Simulation summary

ordered In$_{0.5}$Ga$_{0.5}$P in P3m1, trigonal, +1.6% biaxial strain in the (0001) plane, other dimensions held / PBE+D3 / strain energy per atom: 5.940 meV atom⁻¹ / average in-plane stress (σ$_{xx}$ + σ$_{yy}$)/2 (tensile > 0): 2.460 GPa
ZrSiS in P4/nmm, tetragonal, +0.8% biaxial strain in the (110) plane / DFT-PBEsol / cell length a: 3.524 Å / c: 8.106 Å / crystallographic density D$_{x}$: 4.995 g cm⁻³ / mean NN distance: 2.580 Å / shortest center-to-vertex distance in the S coordination polyhedron: 2.632 Å / longest S bond length in the first coordination shell: 2.847 Å; vs observed: unstrained ZrSiS (tetragonal, P4/nmm): a = 3.55 Å, density 4.96 g/cm³ (calculated from X-ray cell)
LiBr in Fm$\bar{3}$m, cubic, on the lattice of LiCl / DFT (r2SCAN) / bulk modulus: 69 GPa; vs observed: unstrained LiBr (rocksalt, Fm-3m): bulk modulus 23.8 GPa (293 K)
Hf$_{2}$ZrSiO$_{8}$ in I$\bar{4}$m2, tetragonal, +1.5% biaxial strain in the (001) plane / DFT-PBEsol / strain energy per atom: 5.640 meV atom⁻¹ / average in-plane stress (σ$_{xx}$ + σ$_{yy}$)/2 (tensile > 0): 5.115 GPa
ordered TlGaS$_{0.5}$Se$_{1.5}$ in P3m1, trigonal, at 1.5 GPa / PBE+D3(BJ) / V/N: 25.4 Å³ per atom
FeCoB$_{2}$ in I$\bar{4}$m2, tetragonal / SevenNet-l3i5 (machine-learned potential) / lowest zone-center optical phonon frequency (negative if imaginary): 142.1 cm-1
TiRu in Pm$\bar{3}$m, cubic, on the lattice of ZrRu / DFT-PBE / c$_{44}$: 42.88 GPa / ħω_p (directional average): 3.674 eV / directionally averaged resistivity–mean free path product: 21.34 10⁻¹⁶ Ω m² / Hill-averaged Poisson ratio: 0.218 / polycrystalline longitudinal elastic wave velocity v$_{l}$: 4.864 km s⁻¹ / isotropic aggregate V$_{S}$: 2.919 km s⁻¹
NaBe2Ge2 in P4/nmm / DFT (r2SCAN) / V/N: 15.3 Å³ per atom